Simulation summary

With PBEsol, we obtain for a 6-atom Au cluster on graphene (lowest form found, unreacted with the surface) (remark: the same calculation in r2SCAN+rVV10 missed its lab check; a larger cell may hold a lower, longer shape; the program warned about an electronic state) an E_(N−1) + E1 − EN (adsorbed clusters and isolated adatom) of 2.73 eV. Calculations on gamma AlTi with PBEsol + Boltzmann transport (remark: the same calculation in r2SCAN missed its lab check) yield an electron-phonon resistivity at 673 K along [100] of 39.2 μΩ cm, a c-axis phonon-limited resistivity at 673 K of 67.5 μΩ cm and a direction-averaged phonon-limited resistivity at 673 K of 45.5 μΩ cm. Calculations on a surface Si atom (bonded to H and 3 Si; level with the surface's top heavy atom; one of 12 alike) of Si(110):H with a single H on every topmost Si atom with r2SCAN on r2SCAN+rVV10 geometries yield a ground-state Bader charge of Si of 0.68 e and a Bader charge on core-ionised Si, counting the hole's positive charge of -0.77 e. With r2SCAN, we obtain for P substituting for Al at the NiAl(110)/Si-terminated 3C-SiC(111) coincidence interface (solute replacing the most open Al atom, one per 1.16 nm², 10:14 surface-cell coincidence, 10.9° rotation, strain on SiC 1.4% and -0.6%) (remark: not checked against measurements; an idealized interface, with no sites tried inside the SiC) a segregation energy from substitutional solution in the NiAl bulk (negative when the solute is bound) of -1.18 eV. Calculations on an O vacancy holding one H in amorphous Ga-Zn oxide (Ga:Zn = 5:1) (charge 0, with H bonded to Ga at 1.61 Å, Zn at 1.85 Å, and 2.41 Å from the nearest O) with r2SCAN (remark: a learned potential made the glass) yield a H Bader charge of -0.40 e. Calculations on the reaction CH3Cl* → CH3* + Cl* on Al-terminated Al3Ti(110) with rev-vdW-DF2 yield a r(C···Cl) of the scissile bond in the transition structure of 2.34 angstrom, a magnitude of the imaginary vibrational wavenumber at the saddle point, slab kept rigid of 352 cm-1, a q_ads(TS), net Bader charge of -0.51 e and a ΔE_ZPE‡ for the forward reaction of -0.08 eV. With r2SCAN + harmonic transition-state theory, we obtain for diffusion of interstitial Cl in ScAl3 (Pm-3m, No. 221) (p(HCl) = p(H2) = 1 bar, assuming a dilute solution and no compound formation) (remark: not checked against measurements) a base-10 logarithm of the permeability in atoms per meter per second at 100 °C of -47.6, a base-10 logarithm of the permeability in atoms per meter per second at 400 °C of -18.6 and a base-10 logarithm of the permeability in atoms per meter per second at 800 °C of -5.0. With LC-ωPBE-D3(BJ)/SMD//B3LYP-D4, we obtain for the aqueous cleavage of the Si-O bond of Si(OH)-O at a corner of the prism Si6O9, on the edge between its two triangles, whose other corners bear H (a cluster model of SiO2) by HF with H3O⁺ (3 further explicit waters, etchant at 1 mol/L, its parts already together, a second alternative to the lowest path found, associative path) (remark: this method missed its lab check) an activation free energy at 25 °C (largest rise from the reactants or any earlier minimum) of 75.0 kJ/mol. With r2SCAN+rVV10, we obtain for baddeleyite-type TiO2 with 2 Hf for Ti in 8 formula units (one quasi-random cell, stress-free) (remark: not checked against measurements; these methods wrongly put other TiO2 phases below rutile; the baddeleyite-type cell's phonons weren't tested) an E − E_rutile of 12.1 meV per formula unit. With r2SCAN+rVV10, we obtain for a single Ru adatom on one layer of pseudomorphic Pt on Ru(0001) (remark: the added element's arrangement is assumed) a shortest adatom–Pt bond length at the saddle point of the hop with the lowest activation energy of 2.49 angstrom, a Δz from the clean surface's topmost atom, at the saddle point of the hop with the lowest activation energy of 2.00 angstrom, a q_Bader at the saddle point of the easiest hop of 0.51 e and an adatom spin moment magnitude (Hirshfeld) at the lowest-barrier hopping saddle point of 2.97 Bohr magnetons. Calculations on Li_i in zinc-blende InP (1×10²⁰ cm⁻³ of defects in the +1 charge state, neglecting phonon-carrier scattering) with PBEsol (partly with r2SCAN force constants) + T-matrix and Boltzmann transport (remark: the same calculation in r2SCAN missed its lab check on dopants that give free carriers; the defect's scattering is probably a little low) yield an average defect scattering rate of 0.5 THz phonons from the force-constant difference alone of 0.014 ns⁻¹, an average defect scattering rate of 1 THz phonons from the force-constant difference alone of 0.43 ns⁻¹, an average defect scattering rate of 1.5 THz phonons from the force-constant difference alone of 7.2 ns⁻¹, an average defect scattering rate of 2 THz phonons from the force-constant difference alone of 46 ns⁻¹ and an average defect scattering rate of 3 THz phonons from the force-constant difference alone of 11 ns⁻¹. With r2SCAN+rVV10, we obtain for atomic H adsorbed on β-Si3N4(0001) with 6.0 F and 6.0 NH per nm² (θ = 0.67 nm⁻²) a surface distortion energy of 0.00 eV, an adsorbate-surface interaction energy E_int at the adsorbed geometry of -0.10 eV, a nonlocal vdW term of the adsorption energy of -0.05 eV, a ΔE_ZPE on adsorption of 0.04 eV and an ω_max of the adsorbate (harmonic) of 241 cm-1.